Simulation summary

* Sb_Co defect 0.9 Å beneath the Co/Si-terminated (100) surface of CoSi, off-site relaxation of Sb: rev-vdW-DF2 (remark: this method missed its lab check on pure metals; the clean slab may be magnetic) substitution energy (Sb taken from gaseous SbH3 minus 3/2 H2, Co returned to ferromagnetic solid Co) -1.26 eV
* gaseous Ru(guan)2, guan: N,N'-diisopropyl-2-dimethylamidoguanidinato: PBE0-D3(BJ) dipole moment 0.00 D, HOMO energy -4.46 eV, calculated HOMO-LUMO gap 3.55 eV, zero-point energy 1524.0 kJ/mol, standard entropy at 298 K 820 J/(mol K), harmonic wavenumber of the strongest infrared band 1533 cm-1